{"compound": "Al3ErN4O3SiSr", "space_group": "P63mc", "method": "r2SCAN", "V/N [Å3/atom]": 12.2}
{"compound": "NbO7Y3", "space_group": "C2221", "method": "HSE06", "V/N [Å3/atom]": 13.2}